Computed values

At the MS1 level, In on the Si site (InSi) (6-fold site) in HfGe₂Si₃N₈ (C2/m, monoclinic) (1 in 6) (remark: doubtful) shows a total magnetic moment per cell of 1 μB and a maximum spin magnetic moment on a single atom of 0.138 μB.
According to r2SCAN, As substituting for Se (site 3 of 3) in Mg3Zn5S5Se3 (P3m1) (1 in 12) (remark: doubtful: the moment doesn't fit the electron count, so bands are partly filled on this k-mesh) has a total magnetic moment per cell of 0.556 μB and a maximum spin magnetic moment on a single atom of 0.160 μB.
According to r2SCAN, Se on the O site (SeO) in SbFeO₂F₂ (C2/c, monoclinic) (1 in 12) has a total magnetic moment per cell of 0.000 μB and a maximum spin magnetic moment on a single atom of 4.088 μB.
At the PBEsol level, a neutral Rh antisite on the Na site (RhNa) in NaRhSe₂ (R3̄m, rhombohedral) (28-atom cell) shows a total magnetic moment per cell of 2 μB and a maximum spin magnetic moment on a single atom of 1.020 μB.
According to PBEsol, Er substituting for Ir in fcc Ir (Fm-3m) (1 in 27) (remark: doubtful) has a total magnetic moment per cell of 3.006 μB.
At the r2SCAN level, the neutral Sb vacancy (VSb) in ThCoSb (F4̄3m, cubic) (48-atom cell) shows a total magnetic moment per cell of 1 μB and a maximum spin magnetic moment on a single atom of 0.056 μB.
According to r2SCAN+D3(BJ)-ATM, the neutral Li vacancy (VLi) in Li₄Ca₃Si₂N₆ (C2/m, monoclinic) (30-atom cell) (remark: doubtful: the moment doesn't fit the electron count, so bands are partly filled on this k-mesh) has a total magnetic moment per cell of 0.666 μB and a maximum spin magnetic moment on a single atom of 0.078 μB.
At the PBEsol level, Fe on the Ge site (FeGe) in ScGeNbO₆ (P4₂nm, tetragonal) (25% Fe) shows a total magnetic moment per cell of 2 μB and a maximum spin magnetic moment on a single atom of 1.602 μB.